Calculated properties

crystal; symmetry; method; formation enthalpy [eV atom⁻¹]
Au4In3Sn3; P3m1; BEEF-vdW; -0.15
Zr2CoNi2PdGe3; Amm2; HSE06 hybrid DFT; -0.59